Computed values

[HSE06 hybrid DFT] Zn2InSb2 (P-3m1), (11-20) surface, 4.3 Å film: calculated band gap = 0.00 eV
[HISS] vanadyl phosphate (P4/nmm), atomically thin sheet, thickness of 2 layers: calculated band gap = 3.94 eV
[HSE06 hybrid DFT] Zr-Ru-In compound Zr6RuIn2 (P-62m): calculated band gap = 0.00 eV
[BEEF-vdW] LaLuW2O8 (C2) (remark: doubtful: the gap is so narrow that the bands may be crossed or inverted): calculated band gap = 0.02 eV
[HSE06 hybrid DFT] Ti4AuAsN2 (P-6m2): calculated band gap = 0.00 eV
[HSE06 hybrid DFT] Ba-Pt compound BaPt (P6_3/mmc), (11-20) face, film 7.5 angstroms in thickness: calculated band gap = 0.00 eV
[r2SCAN+SOC] LaGa2Al4 (Cmmm): calculated band gap = 0.00 eV
[rev-vdW-DF2] niobium tin sulfide Nb2Sn3S10 (C2/m), atomically thin sheet, thickness of 2 layers: calculated band gap = 0.39 eV
[HSE06 hybrid DFT] HfPdNiAl (P-6m2), (11-20) surface, 8.3 Å film: calculated band gap = 0.00 eV
[DFT-LDA] RbAgCdSe2 (I-4m2): calculated band gap = 0.40 eV
[LAK] gallium niobate(010) slab (Pnc2), film 9.3 angstroms in thickness: calculated band gap = 3.86 eV
[HSE06 hybrid DFT] Br2 Cl2 F2 K2 Si1 (Fmmm): calculated band gap = 5.25 eV